* Ba$_{2}$Ag$_{2}$PBi [P-6m2], Cs$_\text{Ba}$, 5.56% Cs: PBEsol D(E) averaged from about 0.4 eV below to about 0.4 eV above E$_{F}$ 0.100 states/eV per atom
* BaTa3O6 [R3m]: RPBE D(E) averaged from about 0.4 eV below to about 0.4 eV above E$_{F}$ 0.347 states/eV per atom
* Si$_{3}$C [Imm2]: r²SCAN+D3(BJ)-ATM D(E) averaged from about 0.4 eV below to about 0.4 eV above E$_{F}$ 0.104 states/eV per atom
* β-tin elemental silicon [I4$_{1}$/amd], V$_\text{Si}^{×}$, 32-atom cell: GFN1-xTB (tight binding) (remark: doubtful: the k-mesh, or the interpolation on it, may be too coarse) D(E) averaged from about 0.4 eV below to about 0.4 eV above E$_{F}$ 0.523 states/eV per atom
* TiNi$_{4}$As$_{2}$ [P4$_{2}$/mnm]: PBE D(E) averaged from about 0.4 eV below to about 0.4 eV above E$_{F}$ 0.813 states/eV per atom
* Ga$_{3}$Te$_{4}$ [Fd-3m]: PBE D(E) averaged from about 0.4 eV below to about 0.4 eV above E$_{F}$ 0.325 states/eV per atom, G$_{H}$ 11.45 GPa, isotropic Young's modulus in the Voigt–Reuss–Hill (VRH) scheme 31.56 GPa, single-crystal elastic constant C11 48.89 GPa, single-crystal elastic constant C12 40.27 GPa, single-crystal elastic constant C44 21.49 GPa
* TiMoS$_{3}$Se [P3m1], Se$_\text{S}^{×}$ (site 1 of 6), 36-atom cell: GFN1-xTB (tight binding) (remark: doubtful: it relaxed to a cell whose proportions differ from the given one's by over 8%) D(E) averaged from about 0.4 eV below to about 0.4 eV above E$_{F}$ 0.438 states/eV per atom
* SrCu$_{2}$O$_{3}$ [Cmmm], V$_\text{Sr}^{×}$, 36-atom cell: WC D(E) averaged from about 0.4 eV below to about 0.4 eV above E$_{F}$ 0.347 states/eV per atom
* SnSi$_{2}$Ge$_{3}$ [P3m1], Al$_\text{Si}$ (site 2 of 2), 1 in 8: PBEsol D(E) averaged from about 0.4 eV below to about 0.4 eV above E$_{F}$ 0.117 states/eV per atom
* RuCoSi2 [P21]: PBEsol D(E) averaged from about 0.4 eV below to about 0.4 eV above E$_{F}$ 0.541 states/eV per atom, spin polarization ratio near the Fermi energy -16.20 %, largest local magnetic moment (spin contribution) 0.599 μ_B
* TiMoN [I4$_{1}$md], Bi$_\text{Mo}$, 25% Bi: r²SCAN D(E) averaged from about 0.4 eV below to about 0.4 eV above E$_{F}$ 0.604 states/eV per atom
* Ge$_{7}$C [P3m1]: PBEsol (remark: doubtful) D(E) averaged from about 0.4 eV below to about 0.4 eV above E$_{F}$ 0.132 states/eV per atom
* Ge$_{2}$Sn$_{5}$Si [R3m]: RPBE D(E) averaged from about 0.4 eV below to about 0.4 eV above E$_{F}$ 0.079 states/eV per atom
* YPtCu$_{4}$ [F-43m], Ag$_\text{Cu}$, 1 in 16: PBEsol D(E) averaged from about 0.4 eV below to about 0.4 eV above E$_{F}$ 0.484 states/eV per atom
* TiNbC$_{2}$ [R-3m], B$_\text{C}$, 7.14% B: PBEsol D(E) averaged from about 0.4 eV below to about 0.4 eV above E$_{F}$ 0.307 states/eV per atom
* NbSnSe$_{4}$ [P-3m1], V$_\text{Sn}^{×}$, 24-atom cell: LDA D(E) averaged from about 0.4 eV below to about 0.4 eV above E$_{F}$ 0.643 states/eV per atom
* Ti [Fm-3m], neutral Ti vacancy, 27-atom cell: revPBE D(E) averaged from about 0.4 eV below to about 0.4 eV above E$_{F}$ 1.634 states/eV per atom
* alpha-elemental thallium: PBEsol D(E) averaged from about 0.4 eV below to about 0.4 eV above E$_{F}$ 0.432 states/eV per atom
* Ge$_{3}$Bi$_{2}$Te$_{6}$ [Cm]: r²SCAN+rVV10 D(E) averaged from about 0.4 eV below to about 0.4 eV above E$_{F}$ 0.167 states/eV per atom
* Nb$_{4}$CoP [P4/mcc], V$_\text{P}^{×}$, 24-atom cell: r²SCAN D(E) averaged from about 0.4 eV below to about 0.4 eV above E$_{F}$ 0.928 states/eV per atom
* V$_{3}$Al [Pm-3n]: PBEsol (remark: doubtful) D(E) averaged from about 0.4 eV below to about 0.4 eV above E$_{F}$ 1.480 states/eV per atom, spin polarization ratio near the Fermi energy -3.90 %
* Hf$_{2}$TiN$_{3}$ [Immm], Ta$_\text{Hf}$, 10% Ta: PBEsol D(E) averaged from about 0.4 eV below to about 0.4 eV above E$_{F}$ 0.388 states/eV per atom
* BaPtP [P2$_{1}$3], Pt$_\text{P}^{×}$, 24-atom cell: PBE D(E) averaged from about 0.4 eV below to about 0.4 eV above E$_{F}$ 0.390 states/eV per atom
* B2 nickel monoaluminide, V$_\text{Al}^{×}$, 32-atom cell: PBEsol D(E) averaged from about 0.4 eV below to about 0.4 eV above E$_{F}$ 0.467 states/eV per atom
* NbTi3O8 [Pmm2], neutral O vacancy (site 6 of 6), 24-atom cell: PBEsol D(E) averaged from about 0.4 eV below to about 0.4 eV above E$_{F}$ 0.480 states/eV per atom
* TiP-type zirconium monoarsenide, As$_\text{Zr}^{×}$, 32-atom cell: LDA D(E) averaged from about 0.4 eV below to about 0.4 eV above E$_{F}$ 0.377 states/eV per atom
* FeB [Cmcm], Cr substituting for Fe, 12.5% Cr: PBEsol D(E) averaged from about 0.4 eV below to about 0.4 eV above E$_{F}$ 0.746 states/eV per atom, spin polarization ratio near the Fermi energy -33.81 %, total spin magnetic moment of the cell 9.615 μ_B, largest local magnetic moment (spin contribution) 1.382 μ_B
* Hf2GeSiTe2 [P-4m2], Sn substituting for Hf, 1 in 8: PBEsol D(E) averaged from about 0.4 eV below to about 0.4 eV above E$_{F}$ 0.280 states/eV per atom
* TaNbW$_{2}$Se$_{8}$ [Pmm2]: rev-vdW-DF2 D(E) averaged from about 0.4 eV below to about 0.4 eV above E$_{F}$ 0.360 states/eV per atom
* W$_{2}$MoN$_{3}$ [P-6m2]: PBEsol D(E) averaged from about 0.4 eV below to about 0.4 eV above E$_{F}$ 0.518 states/eV per atom
* WTaS4 [P-6m2]: SCAN D(E) averaged from about 0.4 eV below to about 0.4 eV above E$_{F}$ 0.324 states/eV per atom
* Al2In2Sb3N [Cmm2]: r²SCAN D(E) averaged from about 0.4 eV below to about 0.4 eV above E$_{F}$ 0.293 states/eV per atom, ΔH$_{mix}$ relative to In$_{4}$Sb$_{3}$N (P-43m) and Al$_{4}$Sb$_{3}$N (P-43m) -15.64 meV atom⁻¹